GeSiO4 [Cmmm], +1.2% uniaxial strain along [001]
functional: PBEsol
lattice parameter a: 6.036 Å
b: 6.109 Å
c: 2.818 Å
calculated density: 5.264 g/cm³
average nearest-neighbor distance: 1.811 Å
shortest Ge nearest-neighbour distance: 1.869 Å

PbSnSSe [R3m], under biaxial strain of -1% in the (0001) plane
functional: PBEsol
lattice parameter a: 4.140 Å
c: 20.71 Å
calculated density: 7.082 g/cm³
average nearest-neighbor distance: 2.911 Å
shortest Pb nearest-neighbour distance: 2.947 Å
maximum first-shell bond length around lead: 3.022 Å

potassium metaantimonate [Pnma], under biaxial strain of -2.4% in the (100) plane
functional: PBEsol
lattice parameter a: 5.698 Å
b: 7.774 Å
c: 5.505 Å
calculated density: 5.689 g/cm³
average nearest-neighbor distance: 2.095 Å
shortest Sb nearest-neighbour distance: 1.949 Å

germanium nitride [P31c], under biaxial strain of -0.8% in the (0001) plane
functional: PBEsol
lattice parameter a: 8.164 Å
c: 5.984 Å
calculated density: 5.268 g/cm³
average nearest-neighbor distance: 1.831 Å
shortest N nearest-neighbour distance: 1.825 Å
maximum first-shell bond length around nitrogen: 1.848 Å
experiment: unstrained Ge3N4 (α, P31c): a = 8.196, c = 5.93 Å, density 5.25 g/cm³

Pt3Al4 [C2/m]
functional: PBEsol
remark: doubtful
lattice parameter a: 11.55 Å
b: 3.834 Å
c: 5.768 Å
conventional unit cell angle β: 110.2 deg

AlB4N3As2 [Cm], 4 GPa
functional: r²SCAN+D3(BJ)
lattice parameter a: 7.944 Å
b: 6.393 Å
c: 4.994 Å
calculated density: 3.610 g/cm³
average nearest-neighbor distance: 1.581 Å
shortest B nearest-neighbour distance: 1.409 Å

LiBiCl6 [R-3], uniaxial strain ε = +1% along [0001]
functional: PBEsol
lattice parameter a: 6.245 Å
c: 17.32 Å
calculated density: 3.650 g/cm³
average nearest-neighbor distance: 2.516 Å
shortest Bi nearest-neighbour distance: 2.509 Å
maximum first-shell bond length around bismuth: 2.509 Å

ZnSiO3 [Ibam]
functional: PBE
lattice parameter a: 9.470 Å
b: 11.01 Å
c: 5.532 Å
calculated density: 3.257 g/cm³
average nearest-neighbor distance: 1.702 Å
experiment: ZnSiO3 (amorphous): density 3.86 g/cm³ (glass)